First-principles data

Ga2TeS (space group P63mc), sheet, 4 layers; rSCAN (remark: doubtful); electron affinity (EA): 3.8 eV
barium palladium sulfide BaPdS₂, (110) slab, roughly 11 Å in thickness, outermost Ba sites occupied by Ca; HSEsol; electron affinity (EA): 3.6 eV
monoclinic SiSSe (space group P2₁/c), freestanding sheet, 1 monolayer; HISS; electron affinity (EA): 2.9 eV
Al₂Mg₂S₂Se₃, neutral vacancy on the selenium sublattice (3-fold site) in a sheet, 36-atom supercell; TPSS; electron affinity (EA): 4.4 eV
monoclinic AgNCO (space group P2₁/m), freestanding sheet, 1 monolayer; r2SCAN+D4; electron affinity (EA): 4.1 eV
YAl3O6, (100) film, about 10 Å thick (on the ordered crystal's own axes), with Lu for the outermost Al; DFT-HSE06; electron affinity (EA): 1.2 eV
rhombohedral rubidium niobium chloride RbNbCl₆ (112̄0) (space group R3̄m), 19.2 Å thin film; DFT-r2SCAN; electron affinity (EA): 5.3 eV
trigonal magnesium manganese oxide MgMn₂O₈ (space group P3̄m1), freestanding sheet, 1 monolayer; HSEsol; electron affinity (EA): 6.4 eV
cubic barium magnesium hydride Ba₂MgH₆ (111) (space group Fm3̄m), 4.6 Å thin film; DFT-r2SCAN; electron affinity (EA): 0.5 eV
BeAg2SnS4 (space group I-4), (100) surface, 14.1 Å film; MS0; electron affinity (EA): 3.7 eV
cubic francium thallium rhodium fluoride Fr₂TlRhF₆ (110) (space group Fm3̄m), 6.5 Å thin film; DFT-PBEsol; electron affinity (EA): 2.7 eV
rhombohedral scandium telluride Sc₂Te₃ (101̄1) (space group R3̄c), 8.9 Å thin film; DFT-HSE06; electron affinity (EA): 4.1 eV
HfZrSn2S8, (100) film, about 12 Å thick, with Se for the outermost S; DFT-HSE06; electron affinity (EA): 5.2 eV
orthorhombic GeSiC₂ (100) (space group Ama2), 5.3 Å thin film; DFT-HSE06; electron affinity (EA): 4.4 eV
Nb3SBr7 (space group P3m1), sheet, 2 layers; HSE12s (remark: doubtful); electron affinity (EA): 5.9 eV
cubic sodium rhenium fluoride NaReF₆ (110) (space group Fm3̄m), 8.9 Å thin film; r2SCAN+D3(BJ)-ATM; electron affinity (EA): 5.9 eV
orthorhombic HfSiC₂ (010) (space group Pmc2₁), 6.2 Å thin film; DFT-r2SCAN; electron affinity (EA): 3.3 eV
MgZn2F6 (space group P-31m), (10-10) surface, 8.8 Å film; r2SCAN+D4; electron affinity (EA): 3.0 eV
rhombohedral silver aluminum sulfide AgAlS₂ (101̄0) (space group R3̄m), 10.1 Å thin film; r2SCAN+D3(BJ); electron affinity (EA): 5.5 eV
monoclinic rubidium vanadium chloride RbVCl₆ (010) (space group C2/m), 17.2 Å thin film; DFT-HSE06; electron affinity (EA): 6.1 eV
monoclinic barium tantalum oxide BaTa₂O₆ (010) (space group C2/m), 7.8 Å thin film; SG4; electron affinity (EA): 2.2 eV
tetragonal potassium sodium niobium selenide K₂NaNbSe₄ (100) (space group I4̄2m), 4.0 Å thin film; DFT-HSE06; electron affinity (EA): 3.4 eV
orthorhombic calcium yttrium selenide CaY₂Se₄ (110) (space group Imma), 14.5 Å thin film; MS1; electron affinity (EA): 3.4 eV
strontium calcium iodide Sr₂CaI₆, substitutional tellurium on the iodine site (next to 2 Ca and 1 Sr) in a sheet, on 1 of 18 sublattice sites; DFT-HSE06; electron affinity (EA): 4.9 eV
tetragonal copper cobalt bromide Cu₂CoBr₄ (101) (space group I4̄2m), 4.9 Å thin film; DFT-HSE06; electron affinity (EA): 3.6 eV
FrLuS2 (space group R-3m), (11-20) surface, 7.9 Å film; sX-LDA; electron affinity (EA): 2.1 eV
cubic RaPo (110) (space group Fm3̄m), 12.9 Å thin film; DFT-HSE06; electron affinity (EA): 2.6 eV
NaAlP2Se6, As substituting for P in a sheet, 25% As; DFT-r2SCAN; electron affinity (EA): 4.1 eV
Ba2TbSbO6 (space group Fm-3m), (110) surface, 8.9 Å film; DFT-PBEsol (remark: doubtful: the run may have ended in a false, metastable or unconverged electronic or spin state); electron affinity (EA): 3.7 eV
KICl2 (space group C2/c), (001) surface, 13.0 Å film; r2SCAN+D3(BJ)-ATM+SOC; electron affinity (EA): 4.0 eV
monoclinic barium vanadium oxide Ba₂V₂O₇ (110) (space group C2/m), 6.2 Å thin film; DFT-PBEsol; electron affinity (EA): 2.3 eV
orthorhombic titanium sulfide TiS₃ (space group Cmcm), freestanding sheet, 2L; r2SCAN+D3(BJ); electron affinity (EA): 5.1 eV